Simulation summary

| Crystal | Space group | System | Method | Result | measured |
|---|---|---|---|---|---|
| ordered In₀.₅Ga₀.₅P₀.₅Sb₀.₅ | R3m, #160 | - | r2SCAN meta-GGA | lowest optical phonon at the zone centre (negative if imaginary) 46.13 cm⁻¹ | - |
| Sn3C3Si2 | P3m1 | - | r2SCAN meta-GGA | lowest optical phonon at the zone centre (negative if imaginary) 51.49 cm⁻¹ | - |
| thortveitite (Sc₂Si₂O₇) | C2/m, #12 | - | r2SCAN+D3(BJ)-ATM | lowest optical phonon at the zone centre (negative if imaginary) 138.7 cm⁻¹; mean electronic relative permittivity 3.335; long-wavelength refractive index (mean over directions) 1.826 | refractive index 1.754 (at 589 nm, least principal value) |
| CsScS₂ | P6₃/mmc, #194 | -1.5% uniaxial deformation along [11̄00] | DFT-LDA | lowest optical phonon at the zone centre (negative if imaginary) 54.59 cm⁻¹ | - |
| LiScC | F4̄3m, #216 | -2% uniaxial deformation along [111] | GGA-PBEsol | lowest optical phonon at the zone centre (negative if imaginary) 467.0 cm⁻¹ | - |
| MgBi2HfO6 | R3 | - | r2SCAN meta-GGA | lowest optical phonon at the zone centre (negative if imaginary) 72.29 cm⁻¹ | - |
| Au₃Cd₂ | I4/mmm, #139 | in the unit cell of Au₃Ag₂ | PET-OMAD-S (machine-learned potential) | lowest optical phonon at the zone centre (negative if imaginary) 47.77 cm⁻¹ | - |
| ordered Al₀.₈Ga₀.₂ | I4/m, #87 | - | GGA-PBEsol | lowest optical phonon at the zone centre (negative if imaginary) 138.6 cm⁻¹ | - |
| SnPbAuCl₇ | P1, #1 | - | PET-MAD-S 1.6 (machine-learned potential) | lowest optical phonon at the zone centre (negative if imaginary) 32.47 cm⁻¹ | - |
| Ca4PI5 | C2/m | - | r2SCAN meta-GGA | lowest optical phonon at the zone centre (negative if imaginary) 40.91 cm⁻¹ | - |
| TiCoIrSn | I4̄m2, #119 | - | HSE06 hybrid DFT | lowest optical phonon at the zone centre (negative if imaginary) 142.6 cm⁻¹ | - |
| Ca₂Au₂SeTeF₂ | P4mm, #99 | - | r2SCAN meta-GGA | lowest optical phonon at the zone centre (negative if imaginary) -66.72 cm⁻¹ | - |